DFT results

[r²SCAN on r²SCAN+rVV10 geometries] monoclinic ZrO2(-111) hydroxylated to 4.5 bridged OH groups/nm², surface O atom (bonded to 3 Zr, and to Si of the adsorbate; 0.8 Å below the adsorbate-free surface's top heavy atom) beside intact adsorbed SiHCl3, areal coverage of 0.75 per square nanometer (remark: at best metastable, as a reacted form is lower; a bond of the surface opens): atoms-in-molecules (AIM) charge on O in the ground state = -1.48 e, Bader atomic charge q(O) in the core-hole final state, hole charge counted = -0.91 e
[r²SCAN] In-Ga-O in the amorphous phase (In:Ga at. ratio 1:5), Ga atom (neighbours O at 1.82, 1.82, 1.87 and 1.87 Å; nearest metal Ga at 2.88 Å; 3.35 Å from the defect) at interstitial H (charge +1; as a hydroxyl; nearest metals Ga at 2.5 Å, Ga at 2.6 Å, In at 2.7 Å, Ga at 3.2 Å and Ga at 3.4 Å) (remark: such values missed their lab check; a learned potential made the glass; includes a lasting rearrangement of the glass): ⁷¹Ga quadrupolar coupling constant C_Q = -20.4 MHz, quadrupolar asymmetry parameter η_Q = 0.73
[r²SCAN+rVV10] adsorbate-free InSb(110), reaction As4(g) → As4* (adsorption of a growth species), A = 1.80 nm² per surface cell (remark: not checked against measurements): E_ads (negative for exothermic adsorption) = -0.80 eV
[r²SCAN on HSE06 geometries] zinc-blende gallium phosphide, substitutional lithium on the gallium site (Li_Ga), charge -1, spin 1/2, about C3v symmetry, nucleus: P with 4 Ga at 2.36 to 2.38 Å, 3.75 Å from the atom with the most spin, mean of 3 alike (remark: the isotropic part lacks core polarization): isotropic ³¹P hyperfine coupling constant = 33.5 MHz, ³¹P anisotropic hyperfine coupling constant b (A∥ = a + 2b) = 19.1 MHz